Calculated properties

Q: What does rSCAN give for barium indium oxide (Ba₃In₂O₆) in I4/mmm (remark: doubtful: it includes the strain energy of another functional's geometry)?
A: The heat of formation is -2.45 eV/atom.

Q: What does HSE06+D3(BJ) give for Zr2SSeTe2 in P3m1?
A: The heat of formation is -1.37 eV/atom.

Task: estimate the PBEsol result for VNbCSn in P-6m2.
Answer: heat of formation -0.48 eV/atom

Q: What does vdW-DF2 give for Hf₄N₄At₃Br in Fmm2?
A: The heat of formation is -1.60 eV/atom.

Task: estimate the MS1 result for Pb₂CaSbBr₂Cl in P4/mmm.
Answer: heat of formation -0.99 eV/atom

Task: estimate the HSE06 result for B5P3Sb2 in R3m.
Answer: heat of formation -0.01 eV/atom

Q: What does PET-MAD-S 1.6 (machine-learned potential) give for lead mercury beryllium telluride (PbHgBe₂Te₄) in P3m1?
A: The heat of formation is -0.26 eV/atom.

Q: What does LDA give for calcium zinc oxide (CaZnO₂) in Cmcm?
A: The heat of formation is -2.58 eV/atom.

Q: What does PBEsol give for the Sc-Co-Ni-Pt compound Sc₆Co₂Ni₃Pt in I4mm?
A: The heat of formation is -0.58 eV/atom.

Task: estimate the SevenNet-0 (machine-learned potential) result for InAl₄BAs₆ in P3m1.
Answer: heat of formation -0.24 eV/atom

Task: estimate the r²SCAN result for the Mg-Sc-Pt-Au compound MgScPtAu in F-43m.
Answer: heat of formation -0.96 eV/atom

Q: What does PBEsol give for Sr₄OSe₃ in Pmmm?
A: The heat of formation is -2.11 eV/atom.

Task: estimate the WC result for LaNb2Al4 in I4/mmm.
Answer: heat of formation -0.36 eV/atom

Task: estimate the HSE06 result for Ag₂Au₂SnPbO₄ in C2.
Answer: heat of formation -0.49 eV/atom

Q: What does PET-OMAD-S (machine-learned potential) give for vacancy-ordered double perovskite cesium tin(IV) chloride?
A: The heat of formation is -1.59 eV/atom.

Task: estimate the GAM result for the Ir-Au-Sn compound IrAuSn₄ in P4/mmm.
Answer: heat of formation -0.10 eV/atom

Q: What does PBEsol give for CrCdInF6 in P312?
A: The heat of formation is -2.22 eV/atom.

Task: estimate the RPA@r2SCAN result for the Ti-Rh-Ni-Cu compound TiRhNiCu in Pmmm.
Answer: heat of formation -0.46 eV/atom

Task: estimate the HSE06 result for iridium cobalt nickel silicide (IrCoNi₂Si₂) in P4mm.
Answer: heat of formation -0.52 eV/atom

Task: estimate the HSE06 result for potassium lithium cadmium sulfide (KLiCdS₂) in I-4m2.
Answer: heat of formation -1.12 eV/atom

Q: What does PBEsol give for Ru₆Ge₂Si in P-6?
A: The heat of formation is -0.08 eV/atom.

Task: estimate the PET-OMAD-S (machine-learned potential) result for diyttrium carbide (Y₂C) in P6₃/mmc.
Answer: heat of formation -0.32 eV/atom

Q: What does PBEsol give for the Ca-La-Rh compound Ca₂La₂Rh in P4/mmm?
A: The heat of formation is -0.25 eV/atom.

Q: What does PET-OMAD-S (machine-learned potential) give for the La-In-Ga compound La₃In₂Ga in P-3m1?
A: The heat of formation is -0.54 eV/atom.

Task: estimate the r²SCAN result for lanthanum gold sulfide (LaAuS₂) in Pnnm.
Answer: heat of formation -1.62 eV/atom

Task: estimate the SOGGA11 result for the Zr-Au-Cu-Al compound ZrAuCuAl in F-43m.
Answer: heat of formation -0.49 eV/atom

Task: estimate the PET-OMAD-S (machine-learned potential) result for indium gallium aluminum phosphide (InGa₃Al₂P₆) in Pmm2.
Answer: heat of formation -0.41 eV/atom

Task: estimate the HSE06 result for W2NbIr in P42/mmc (remark: doubtful: it includes the strain energy of another functional's geometry).
Answer: heat of formation -0.17 eV/atom

Q: What does PBEsol give for the Sc-Y-Ir compound ScYIr₄ in F-43m?
A: The heat of formation is -0.75 eV/atom.

Q: What does r²SCAN give for strontium bismuth hydride (Sr₂BiH₂) in I4/mmm?
A: The heat of formation is -0.83 eV/atom.

Q: What does PBEsol give for niobium titanium carbide (NbTiC) in P4/nmm?
A: The heat of formation is -0.52 eV/atom.

Q: What does LDA give for SrCdNBr in R-3m?
A: The heat of formation is -1.15 eV/atom.